Computed values

| compound | symmetry | case | method | remark | result |
|---|---|---|---|---|---|
| GeTa2Te6 | P1 | - | r2SCAN+rVV10 | - | ΔEf -0.31 eV/atom |
| Ti6C | No. 148 | (0001) face | r²SCAN | - | surface formation energy 2.29 J m⁻² |
| AlSeF7 | No. 9 | - | r²SCAN | - | K0 15 GPa |
| AlPtSc2 | No. 225 | - | r²SCAN | - | K0 114 GPa |
| VTaTi4Sr5KN12 | No. 99 | - | r²SCAN | - | shear elastic modulus 54 GPa; Young's modulus 141 GPa |
| BiGeSe4 | C2/m | - | r2SCAN+rVV10 | - | ΔEf -0.25 eV/atom |
| WNb4Ta18CrS16 | No. 6 | - | r2SCAN+rVV10 | - | K0 131 GPa |
| V2FeO5 | No. 2 | - | a test of r2SCAN+U's magnetic order (no splitting calculated) | - | average altermagnetic spin splitting (HSE06) 0.000 eV |
| Zr3LaN5 | No. 12 | - | r²SCAN | - | net magnetic moment μ 0.00 μB/atom |
| magnesium metaborate | No. 15 | - | HSE | - | calculated smallest valence-to-conduction band separation at the same k-point 9.05 eV |
| GaFeB | No. 63 | - | r²SCAN | the magnetic order is undecided | net magnetic moment μ 0.63 μB/atom |
| Mn2SiO5 | No. 2 | double counting: following, bands: pbesol, kelvin: 600 | PBEsol+DMFT at 600 K | - | share of a single magnetic ion species in the poorer gap edge's states by dynamical mean field theory (DMFT) 62 % |